First-principles data

CuMo8 intermetallic in I4/mmm was studied in PET-OMat-S (machine-learned potential), where its E_f equals 0.13 eV/atom.

the strontium zinc silicide SrZnSi in P-6m2 was studied in r2SCAN, where its V/N equals 24.0 Å³ per atom.

CsZnInCl6 in P312 was studied in PBEsol+D3 (remark: without LO-TO splitting), where its highest-frequency Γ mode without LO–TO splitting equals 279 1/cm.

C4O2Se4 in P21/c (+1.5% biaxial strain in the (010) plane) was studied in r2SCAN+D4, where its V/N equals 19.6 Å³ per atom.